compound  symmetry  case  functional  remark  cleavage energy Ecl [J m-2]
CuAsO2  P-1  two-dimensional crystal, 2 layers  rVV10  -  0.42
SbSeCl  P3m1  two-dimensional crystal, 2 layers  rVV10  -  0.39
FeGeOSe  Pca21  two-dimensional crystal, 1 layer  rVV10  not the ground state  0.49
InPtF6  C2/m  two-dimensional crystal, 1 layer  r2SCAN+D3(BJ)  -  0.26
silicon phosphide  R-3m  two-dimensional crystal, 1 layer  rVV10  -  0.37
CaO4Cl2  Ccce  two-dimensional crystal, 1 layer  rVV10  -  0.36
AsP3  Cm  two-dimensional crystal, 3 layers  r2SCAN+D3(BJ)  -  0.32
YHBrI  P-3m1  two-dimensional crystal, 3 layers  SevenNet-0+D3(BJ) (machine-learned potential)  -  0.28
SnMnSe4  C2/m  two-dimensional crystal, 2 layers  r2SCAN+rVV10  -  0.32
Ga3InTe2Se2  Cm  two-dimensional crystal, 2 layers  HSE06+D3  -  0.19
VTaSnS6  Cm  two-dimensional crystal, 1 layer  rev-vdW-DF2  -  0.37
SbTeBr  P3m1  sheet, 1 layer  rVV10  -  0.38
GeGaSbSe  P3m1  two-dimensional crystal, 1 layer  r2SCAN+D3(BJ)  -  0.27
ordered Hf0.5Ti0.5S2  C2/m  two-dimensional crystal, 1 layer  HSE06+D3  -  0.26
ordered HfS1.5Te0.5  C2/m  two-dimensional crystal, 4 layers  rVV10  -  0.40
AsSe2  C2  two-dimensional crystal, 2 layers  r2SCAN+D3(BJ)  -  0.33